DFT results

harmonic transition-state theory on r²SCAN+rVV10//rev-vdW-DF2 run on SiH3N(CH3)2* dissociation into SiH2N(CH3)2* and H* on the Si-terminated (112) surface of tetragonal MoSi2 with 14.5 preadsorbed F atoms per nm², 1.24 nm² cell (remark: the same calculation in rev-vdW-DF2 missed its lab check on clean surfaces' barriers; the layer has a lower arrangement that the search missed; the barrier may be too high, as the path starts above the reactants' lowest state; the surface itself rearranges; the layer rearranges into a higher form than its reference, and a lower one may exist; may include a further rebuilding of the surface; may be too fast, as any rise to the separated fragments isn't counted) finished: common logarithm of the reaction probability per surface collision from the gas phase at 300 °C, layer blocking not included = -7.8
harmonic transition-state theory on RPBE//rev-vdW-DF2 run on formation of COOH* and H* from HCOOH* on the Rh(111) slab with EtCp preadsorbed at a surface density of 1.9 nm⁻², 1.57 nm² cell (remark: any barrier to entering the layer is left out) finished: common logarithm of the reaction probability per surface collision from the gas phase at 300 °C, layer blocking not included = -11.0
harmonic transition-state theory on RPBE//rev-vdW-DF2 run on SiH2Cl2* → SiH2Cl* + Cl* on Nb-precovered, Si-terminated NbSi2(10-12) (16.9 Nb/nm²), 1.53 nm² cell (remark: the layer has a lower arrangement that the search missed; the surface itself rearranges; the layer is metastable; further bonds break past the saddle) finished: log10 of the reaction probability per gas-surface collision at 300 °C = 0.0
harmonic transition-state theory on r²SCAN+rVV10//rev-vdW-DF2 run on the reaction chd* → cyclo[CH2CHCHCHCHCH]* + H* on Mo(110) precovered with 1.8 CH2CHCHCH2 per nm², 1.12 nm² cell, chd: 1,3-cyclohexadiene (remark: the same calculation in rev-vdW-DF2 missed its lab check on clean surfaces' barriers; the layer has a lower arrangement that the search missed; any barrier to entering the layer is left out; may be too fast, as any rise to the separated fragments isn't counted) finished: common logarithm of the reaction probability per surface collision from the gas phase at 300 °C, layer blocking not included = 0.0
harmonic transition-state theory on r²SCAN+rVV10//rev-vdW-DF2 run on reaction TiCpCl3* → TiCl3* + (Cp)* on Al-terminated Al3Ti(110) precovered with 2.9 CH3CH(CH2)CH3 per nm², 1.4 nm² cell (remark: the same calculation in rev-vdW-DF2 missed its lab check on clean surfaces' barriers; the barrier may be too high, as the path starts above the reactants' lowest state; the layer rearranges into a higher form than its reference, and a lower one may exist; the search may have missed a lower arrangement of the layer; may be too fast, as any rise to the separated fragments isn't counted) finished: common logarithm of the reaction probability per surface collision from the gas phase at 300 °C, layer blocking not included = -12.0
harmonic transition-state theory on rev-vdW-DF2 run on the reaction Al(CH3)2Cl* → Al(CH3)2* + Cl* on Al-terminated RuAl(100) precovered with 2.5 Me-amd per nm², 1.61 nm² cell, Me-amd: N,N'-dimethylacetamidinate (remark: this method missed its lab check on clean surfaces' barriers; the saddle has no imaginary mode on a rigid slab; the layer rearranges into a higher form than its reference, and a lower one may exist; any barrier to entering the layer is left out; may be too fast, as any rise to the separated fragments isn't counted) finished: common logarithm of the reaction probability per surface collision from the gas phase at 300 °C, layer blocking not included = 0.0
harmonic transition-state theory on r²SCAN+rVV10//rev-vdW-DF2 run on reaction Ir(EtCp)(CO)2* → Ir(EtCp)(CO)* + CO* on Ir(111) precovered with 5.6 CO per nm², 1.61 nm² cell (remark: the same calculation in rev-vdW-DF2 missed its lab check on clean surfaces' barriers; any barrier to entering the layer is left out; may be too fast, as any rise to the separated fragments isn't counted) finished: common logarithm of the reaction probability per surface collision from the gas phase at 300 °C, layer blocking not included = 0.0
harmonic transition-state theory on optB88-vdW//rev-vdW-DF2 run on O3(a) → O2(a) + O(a) on the Ru(0001) surface with a preadsorbed oxygen density of 9.8 atoms/nm², 1.02 nm² cell (remark: the same calculation in rev-vdW-DF2 missed its lab check on clean surfaces' barriers; any barrier to entering the layer is left out; no saddle was found on the path) finished: common logarithm of the reaction probability per surface collision from the gas phase at 300 °C, layer blocking not included = 0.0